First-principles data

| Compound | Case | Theory | Remark | Result |
|---|---|---|---|---|
| adsorbate-free GaN(10-10) | neutral Ca atom on Ga's site, A = 1.32 nm² per surface cell | rev-vdW-DF2//r2SCAN+rVV10 | r2SCAN+rVV10 missed its lab check | ΔE_seg from layer 6 to layer 2, negative when the atom prefers layer 2 -0.35 eV; segregation energy from the sixth atomic layer to the third atomic layer, negative if favourable -0.55 eV; ΔE(6→4), negative when favorable -0.13 eV |
| 4H-SiC(000-1) with an adlayer of H | neutral N atom on Si's site, in-plane supercell area of 0.98 nm² | RPBE//r2SCAN+rVV10 | r2SCAN+rVV10 missed its lab check; includes a rearrangement of the surface; the dopant has lost some of that site's bonds | segregation energy from the sixth atomic layer to the second atomic layer (negative if favourable) -0.84 eV; segregation energy from the sixth atomic layer to the fourth atomic layer (negative if favourable) -0.08 eV |
| H-covered GaN(0001) surface | neutral C atom on N's site, 0.75 ML H coverage, 1.05 nm² surface cell | r2SCAN+rVV10 | this method missed its lab check; the polar slab has an unscreened field | ΔE_seg from layer 6 to layer 2, negative when the atom prefers layer 2 -0.32 eV; ΔE(6→4), negative when favorable -0.10 eV |
| H-covered GaN(0001) surface | neutral O atom on N's site, 0.75 ML H coverage, 1.05 nm² surface cell | r2SCAN+rVV10 | this method missed its lab check; the polar slab has an unscreened field; the reference has a trapped carrier, so it depends on that one's depth | ΔE_seg from layer 6 to layer 2, negative when the atom prefers layer 2 -1.03 eV; ΔE(6→4), negative when favorable -0.39 eV |